GGA-PBEsol gives a N-on-O substitution (N(O)) (site 1 of 4) in VTiNb2O8 (Imm2, #44) (on 1 of 24 sublattice sites) a density of electronic states g(E) within roughly 0.4 eV on either side of the Fermi level of 0.443 states/eV per atom, a DOS spin polarization near EF of 54.30 %, a total magnetic moment per cell of 7.781 μ_B and a largest local magnetic moment (spin contribution) of 1.536 μ_B.
GAM gives the (110) Ru2NbTi surface (P4/mmm, #123) (10.8 Å thick) (remark: doubtful) a density of electronic states g(E) within roughly 0.2 eV on either side of the Fermi level of 0.793 states/eV per atom.